First-principles data

We ran ωB97X-D3(BJ) on vapor-phase GeH2 insertion into a bond of GaF3 producing Ga(GeH2F)F2 and found that its Hirshfeld charge on the Ga in the product is 0.59 e and its Hirshfeld charge on the Ge in the product is 0.34 e.